DFT results

Rb$_9$BaCu$_2$Sb$_4$ [Cm], small pair separation by PBEsol (remark: doubtful: the reference from which the result counts may be unsound) => interaction energy of the pair (negative for attraction) -0.524 eV
Ta$_8$Nb$_2$C$_7$S [Cc], distant pair by optB88-vdW (remark: doubtful: it includes the strain energy of another functional's geometry) => interaction energy of the pair (negative for attraction) -0.399 eV
NbNi$_{17}$ [P$\bar{6}$m2], distant pair by r²SCAN (remark: doubtful: it includes the strain energy of another functional's geometry) => interaction energy of the pair (negative for attraction) -0.369 eV
Al$_{27}$Cu$_2$Ni$_{16}$ [Cm], pair in the middle configuration by PET-MAD-S 1.6 (machine-learned potential) => interaction energy of the pair (negative for attraction) 0.036 eV
WAu9Sn2 [P1], middle pair by HSE06 (remark: doubtful: it includes the strain energy of another functional's geometry) => interaction energy of the pair (negative for attraction) -0.237 eV
Ag9PdCu6 [C2/m], far pair by MACE-MPA-0 (machine-learned potential) => interaction energy of the pair (negative for attraction) 0.000 eV
Si$_{15}$Cl [Cm], pair in the middle configuration by WC (remark: doubtful: it includes the strain energy of another functional's geometry) => interaction energy of the pair (negative for attraction) -2.227 eV
ZrV$_7$C$_4$S$_4$ [C2/m], small pair separation by HSE06 (remark: doubtful: it includes the strain energy of another functional's geometry) => interaction energy of the pair (negative for attraction) -0.309 eV
CdCu5As2S6Se2 [P1], middle pair by HSE06 (remark: doubtful: it includes the strain energy of another functional's geometry) => interaction energy of the pair (negative for attraction) -0.206 eV
Mo2TiWSe7S [#1], intermediate pair by PET-MAD-S 1.6 (machine-learned potential) (remark: doubtful: it includes the strain energy of another functional's geometry) => interaction energy of the pair (negative for attraction) 0.070 eV
CsK$_{11}$Ga$_{12}$H$_{12}$ [P1], distant pair by HSE06 (remark: doubtful: it includes the strain energy of another functional's geometry) => interaction energy of the pair (negative for attraction) 0.165 eV
W$_9$Mo$_2$Si$_{16}$ [P1], distant pair by r²SCAN (remark: doubtful) => interaction energy of the pair (negative for attraction) -0.875 eV
TaMo$_3$Se$_7$Cl [Amm2], small pair separation by MS0 (remark: doubtful: it includes the strain energy of another functional's geometry) => interaction energy of the pair (negative for attraction) 0.209 eV
HfW$_2$MoSi$_7$As [Amm2], pair in the middle configuration by r2SCAN-L (remark: doubtful: it includes the strain energy of another functional's geometry) => interaction energy of the pair (negative for attraction) 0.035 eV
LiHg$_{11}$Se$_6$Te$_6$ [P1], pair in the middle configuration by PBEsol (remark: doubtful: the reference from which the result counts may be unsound) => interaction energy of the pair (negative for attraction) 0.320 eV
ScTi$_7$In$_2$C$_4$P$_2$ [Cm], small pair separation by HSE06 (remark: doubtful: it includes the strain energy of another functional's geometry) => interaction energy of the pair (negative for attraction) 0.233 eV